Simulation summary

Q: What does r²SCAN+rVV10 give for Pnma MoO3(100) on I-42d CaGeN2(110)?
A: The W_sep is 0.669 J/m², the smallest cross-interface atomic separation is 2.35 Å and the interface dipole is 2.11 eV.

Q: What does r²SCAN+rVV10 with HSE06 band edges give for P-4m2 InGaSb2 (001) [zincblende (100)] on top of Fm-3m LiI (100)?
A: The valence band offset ΔEv (positive if lower in LiI) is 2.04 eV and the conduction band offset ΔEc (positive if lower in LiI) is -2.81 eV.

Task: estimate the r²SCAN+rVV10 result for a film of Fm-3m Al (110) on P2/c YTaO4 (001), fit 4.
Answer: smallest cross-interface atomic separation 1.82 Å and interface dipole 0.338 eV

Q: What does r²SCAN+rVV10 give for P-6m2 MoC(10-11) on R-3m Ca2PI(0001) (remark: this method failed a lab check: work of separation)?
A: The W_sep is 0.470 J/m².